DFT results

When tetragonal EuIn<sub>2</sub>Si<sub>2</sub> (P4mm) (at the lattice parameters of CaIn<sub>2</sub>Si<sub>2</sub>) is calculated with PBEsol, the net magnetic moment is 1.4 μB/atom.
We ran MACE-MPA-0 (machine-learned potential) on trigonal Sc<sub>2</sub>InN<sub>3</sub> (P-3m1) and found that its elastic constant C44 is 89.25 GPa, its Poisson's ratio (Hill average) is 0.244, its longitudinal speed of sound in a polycrystal is 7.489 km/s, its transverse speed of sound in a polycrystal is 4.355 km/s and its elastic Debye temperature is 628.3 K.
When trigonal Sn<sub>4</sub>CuAu<sub>3</sub> (P-3m1) ((0001) plane strained biaxially by -2%) is calculated with PBE+D3, the density of states at the Fermi level is 0.354 states/eV per atom.
When Ga4Sb3N (P-43m) is calculated with PBEsol (remark: without LO-TO splitting), the highest zone-center phonon frequency is 410 cm-1.
When Fe2Rh3In (P-3m1) is calculated with r²SCAN (remark: doubtful: it includes the strain energy of another functional's geometry), the formation energy is -0.3 eV/atom.
When InGa5As3Bi3 (P3m1) (on the lattice of InGa5As3Sb3) is calculated with r2SCANh, the calculated band gap is 0.2 eV.
We ran revTPSS on Mg2ZnO3 (C2/m) (C2/m order with 44% unlike pairs) (remark: doubtful: it includes the strain energy of another functional's geometry) and found that its formation energy is -2.3 eV/atom.
When InAlO3 (R-3c) is calculated with PBEsol, the calculated band gap is 2.1 eV.
When LiPtGa2 (Fm-3m) is calculated with WC, the density of states within about 0.2 eV of the Fermi level is 0.224 states/eV per atom and the mean Fermi velocity is 10.81 10⁵ m/s.
When LiCrRu2 (Fm-3m) (-1% biaxial strain in the (001) plane) is calculated with PBE (remark: without LO-TO splitting), the highest zone-center phonon frequency is 507 cm-1.
When γ-stannous fluoride (P4<sub>1</sub>2<sub>1</sub>2) (under uniaxial strain of +3% in the [001] direction) is calculated with PBEsol, the mean transverse strain is -0.676 %.
When TaWCo6 (P-6m2) is calculated with EAM (force field) (remark: without LO-TO splitting), the highest zone-center phonon frequency is 299 cm-1.
We ran SevenNet-0 (machine-learned potential) on wurtzite aluminum arsenide (P6<sub>3</sub>mc) (at the lattice parameters of GaAs) and found that its lowest optical phonon at the zone centre (negative if imaginary) is 82.79 cm⁻¹.
We ran MACE-MPA-0 (machine-learned potential) on cubic AuAlGa (F-43m) and found that its longitudinal speed of sound in a polycrystal is 3.783 km/s, its transverse speed of sound in a polycrystal is 1.770 km/s and its elastic Debye temperature is 222.1 K.
When CoNiGeSi (P4mm) is calculated with LDA, the volume is 12 Å³/atom.
We ran PBE+D3(BJ) on moncheite (platinum ditelluride) and found that its density of states within about 0.2 eV of the Fermi level is 0.420 states/eV per atom and its mean Fermi velocity is 5.906 10⁵ m/s.